First-principles data

Q: What does DFT (r2SCAN) give for Dy6Mn23 [No. 225]?
A: The G-modulus is 60 GPa and the E-modulus is 139 GPa.

Q: What does r2SCAN+rVV10 give for As16AuIn15 [No. 217]?
A: The G-modulus is 20 GPa and the E-modulus is 55 GPa.